Compound	Symmetry	measured	Method	Formation energy from the elements [eV atom⁻¹]
Fe3O4	I212121	Fe3O4 (α, Fd-3m): formation enthalpy = -267.9 kcal/mol (298 K)	r2SCAN+U	-1.63
orthorhombic YLaO₃	-	-	DFT (PBE)	-3.46
trigonal InMgKSb₂	P3m1	-	HSEsol	-0.49
hexagonal GaInMg₂O₅	P6₃mc	-	r2SCAN meta-GGA	-2.38
tetragonal TiOF₂	I4₁22	-	r2SCAN+U	-3.49
cubic NiCoMnZr	F4̄3m	-	r2SCAN meta-GGA	-0.31
tetragonal TiSrO₃	I4/mcm	TiSrO3 (Pm-3m): formation enthalpy = -400.9 kcal/mol (298 K)	r2SCAN meta-GGA	-3.45
monoclinic HgBO₂	P2₁/c	-	r2SCAN+rVV10	-1.73